Q: What does r2SCAN+rVV10 give for a single Ni adatom on W(110) under 1.5% of biaxial compression (remark: not checked against measurements)?
A: The lowest hopping diffusion barrier is 0.505 eV.